band alignment (HSE06, as a correction to r2SCAN+rVV10) predicts that the (100) surface of GaCl3 (P21/c) (remark: about 0.5 eV less on a face of like energy) has a HSE06 limiting barrier height for carriers from GaAs of 0.67 eV and a ΔEc relative to GaAs (HSE06, most stable surface) of 0.67 eV.

band alignment (HSE06, as a correction to r2SCAN+rVV10) gives the (001) surface of GeSi2O6 (C2) a HSE06 limiting barrier height for carriers from GaAs of 0.90 eV, a HSE06 valence band offset (hole barrier) from GaAs at the most stable surface of 4.46 eV and a ΔEc relative to GaAs (HSE06, most stable surface) of 0.90 eV.